Calculated properties

monoclinic Mg3CdSn2O6 [Pm, no. 6], neutral Mg vacancy (VMg) (site 1 of 3), 24 atoms per supercell, pure elements as reference by rVV10 => formation energy 4.05 eV
orthorhombic Mg3ZnSn2O8 [Imm2, no. 44], neutral Zn antisite on the Mg site (ZnMg) (4-fold site), 28 atoms per supercell, pure elements as reference by r²SCAN+D3(BJ)-ATM => formation energy 2.65 eV